Simulation summary

## monoclinic TaAsO$_4$ (Pc)
r2SCAN shifted to the HSE06 gap results
onset of direct absorption at 1 per μm: 4.11 eV
calculated onset above band gap: 0.19 eV
onset of direct absorption at 10 per μm: 4.54 eV
direct absorption at 589 nm: 0.00 per μm
efficiency of an ideal solar cell 0.5 μm thick by direct absorption: 0.0 %

## apatite-type barium fluoride phosphate
r2SCAN shifted to the HSE06 gap results
onset of direct absorption at 1 per μm: 7.60 eV
calculated onset above band gap: 0.68 eV
onset of direct absorption at 10 per μm: 7.78 eV
direct absorption at 589 nm: 0.00 per μm
efficiency of an ideal solar cell 0.5 μm thick by direct absorption: 0.0 %

## triclinic C$_{12}$H$_{12}$O$_3$ (P$\bar{1}$)
r2SCAN+rVV10 shifted to the HSE06 gap results
onset of direct absorption at 1 per μm: 3.15 eV
calculated onset above band gap: 0.13 eV
onset of direct absorption at 10 per μm: 3.39 eV
direct absorption at 589 nm: 0.00 per μm
efficiency of an ideal solar cell 0.5 μm thick by direct absorption: 3.0 %

## hexagonal potassium nickel trichloride (P6$_3$/mmc)
r2SCAN+U shifted to the HSE06 gap results
onset of direct absorption at 1 per μm: 4.51 eV
calculated onset above band gap: 0.13 eV
onset of direct absorption at 10 per μm: 4.66 eV
direct absorption at 589 nm: 0.00 per μm
efficiency of an ideal solar cell 0.5 μm thick by direct absorption: 0.0 %